DFT results

We ran r²SCAN+rVV10 with HSE06 band edges on Fm-3m CoSi2(111) on P-43m Cu3TaSe4(110) (remark: this method failed a lab check: a barrier's change between two metals on one substrate) and found that its electron barrier is 1.06 eV and its hole barrier is 1.34 eV.
We ran r²SCAN+rVV10 on Cu(001) on GaN(10−10) (wurtzite structure) (remark: this method failed its lab check) and found that its work of separation is 2.14 J/m², its work of adhesion (at most twice the metal's surface energy) is 2.14 J/m² and its contact angle is 87 degrees.
When monolayer Mo$_{0.75}$W$_{0.25}$Se$_2$ stacked on monolayer PtSe$_2$ is calculated with HSE06 with r²SCAN's spin-orbit shift, the theoretical lower sheet's gap is 1.741 eV and the theoretical upper sheet's gap is 1.776 eV.
When the tetragonal AlGaAs$_2$(100) [zincblende (110)]/rhombohedral RbLuS$_2$(10$\bar{1}$4) interface is calculated with r²SCAN+rVV10, the work of separation is 0.70 J/m², the shortest distance across is 2.30 Å and the interface dipole is 1.56 eV.
We ran r²SCAN+rVV10 on the cubic CdSe(110)/cubic GaN(110) interface and found that its work of separation is 1.12 J/m², its shortest distance across is 2.23 Å and its interface dipole is 0.00 eV.
When the hexagonal Ta$_2$GaC(0001)/tetragonal PrOBr(001) interface is calculated with r²SCAN+rVV10 with HSE06 band edges (remark: this method failed a lab check: a barrier's change between two metals on one substrate; 4f levels left out), the electron barrier is 1.44 eV and the hole barrier is 3.93 eV.
We ran r²SCAN+rVV10 with HSE06 band edges on the cubic LiZn(111)/cubic MgS(100) interface (remark: this method failed a lab check: a barrier's change between two metals on one substrate) and found that its electron barrier is 0.83 eV and its hole barrier is 3.01 eV.
When crystalline IrNi on amorphous HfO2 with 2 O/nm² between them is calculated with DFT-r2SCAN (remark: a learned potential made the glass; this method failed its lab check), the effective work function is 5.101 eV.
We ran r²SCAN+rVV10 with HSE06 band edges on Ag(001) on YOF(0001) (rhombohedral oxyfluoride structure) and found that its electron barrier is 2.90 eV.
We ran HSE06+SOC on the interface of GaAs$_{0.9375}$P$_{0.0625}$ with In$_{0.75}$Ga$_{0.25}$P (substrate: GaAs(001)) and found that its electron barrier from the first layer into the second is -0.084 eV, its hole barrier from the first layer into the second is 0.345 eV, its theoretical first layer's gap is 1.354 eV and its theoretical second layer's gap is 1.615 eV.
When the orthorhombic AgCd$_2$GaS$_4$(100)/cubic CdO(100) interface is calculated with r²SCAN+rVV10, the work of separation is 0.78 J/m², the shortest distance across is 1.90 Å and the interface dipole is 1.23 eV.
When the a-HfO$_2$–largely disordered NiPb interface, interfacial oxygen 7 nm⁻² is calculated with r²SCAN with HSE06 band edges (remark: a learned potential made the glass; doubtful), the hole barrier is 3.156 eV.
We ran DFT-r2SCAN on the a-Hf$_{0.7}$Ta$_{0.3}$O$_{2.15}$/GaN insulator-semiconductor interface (remark: a learned potential made the glass) and found that its insulator density is 8.324 g/cm³ and its insulator's optical permittivity is 4.123.
We ran r²SCAN+rVV10 on P6222 NbGe2(10-10) on Cmcm Sr2Ta2O7(010) and found that its shortest distance across is 2.24 Å and its interface dipole is 0.63 eV.
When the cubic ZnSe(110)/cubic ZnS(110) interface is calculated with r²SCAN+rVV10, the work of separation is 1.25 J/m², the shortest distance across is 2.31 Å and the interface dipole is 0.05 eV.
We ran r²SCAN with HSE06 band edges on a film of NiGe on O-terminated diamond(110) (remark: this method failed its lab check) and found that its electron barrier is 4.58 eV and its hole barrier is 0.72 eV.
We ran DFT-HSE06 on the cubic Si(100)/tetragonal Si$_3$Ge(110) [diamond structure (100)] interface, fit 2 (remark: not checked against measurements) and found that its valence offset (film less substrate) is -0.26 eV and its conduction offset (film less substrate) is 0.03 eV. Experimentally, the interface of Si with Si0.75Ge0.25 has a valence band offset of 180 meV, or 0.18 eV (Si0.75Ge0.25's edge is the higher, film, strained, on unstrained Si (y = 0), error 60 meV, in situ x-ray photoemission) and a conduction band offset of 0 eV (in size, film, strained, on unstrained Si (y = 0), error 60 meV, in situ x-ray photoemission).
We ran r²SCAN+rVV10 on the orthorhombic NiSi(111)/monoclinic As$_2$Te$_3$(001) interface and found that its shortest distance across is 2.28 Å and its interface dipole is 0.11 eV.
When the hexagonal Ti$_2$AlN(0001)/hexagonal SrTa$_4$O$_{11}$(11$\bar{2}$0) interface is calculated with r²SCAN+rVV10, the shortest distance across is 1.92 Å and the interface dipole is 0.20 eV.
When the InSe(0001) [P$\bar{6}$m2]/tetragonal K$_2$PdCl$_4$(100) interface is calculated with r²SCAN+rVV10 with HSE06 band edges, the valence offset (film less substrate) is 0.47 eV and the conduction offset (film less substrate) is -1.48 eV.
When Pnma Fe3C(010) on Pnma YCrO3(110) is calculated with r²SCAN+rVV10, the shortest distance across is 1.87 Å and the interface dipole is -0.29 eV.
When Fm-3m Mg2Sn(111) on R3m InSe(0001) is calculated with r²SCAN+rVV10, the work of separation is 0.41 J/m², the shortest distance across is 2.89 Å and the interface dipole is -1.11 eV.
When I4/mmm Ba4Sb2O(001) on Aem2 Bi2TeO5(100) is calculated with r²SCAN+rVV10, the work of separation is 0.62 J/m², the shortest distance across is 2.64 Å and the interface dipole is -0.37 eV.
We ran r²SCAN+rVV10 on W(110) on TeO2(101) (paratellurite structure) (remark: this method failed its lab check) and found that its work of separation is 2.18 J/m², its work of adhesion (at most twice the metal's surface energy) is 2.18 J/m² and its contact angle is 116 degrees.